| Crystal | Space group | Theory | Theoretical minimum direct band gap [eV] | Median optical transition energy E_med [eV] |
|---|---|---|---|---|
| Sn2SSeTe2 | P2 | HSE | 1.208 | 2.522 |